Computed values

1. solid Fe(C17H29)(C13H19) (C17H29 has SMILES CC(C)(C)c1cc(C(C)(C)C)[c-](C(C)(C)C)c1, C13H19 has SMILES C=C(C)[CH-]C1=CCC2CC1C2(C)C), molecular solid, SG P212121, 4 f.u./primitive cell: rev-vdW-DF2 ⟨Fe–C⟩ 2.096 angstrom, shortest intermolecular d(H···H) 2.08 angstrom, nearest C–H distance between neighboring molecules 2.71 angstrom, shortest intermolecular d(C···C) 3.46 angstrom